We ran DFT-r2SCAN on Al diffusion along the Σ9 (114)[1-10] symmetric tilt grain boundary in fcc Cu (remark: this method missed its lab check) and found that its solute segregation energy from the preferred site in bulk copper (negative for binding) is -0.09 eV.

We ran RPBE on Sn diffusion along the Cu(111)/Si-terminated 3C-SiC(111) coincidence interface (commensurate 13:9 interface supercell, rotated 13.9°, SiC strained -1.4%/-1.4%) (remark: the same calculation in r2SCAN missed its lab check; an idealized interface) and found that its solute segregation energy from the preferred site in bulk copper (negative for binding) is -0.32 eV.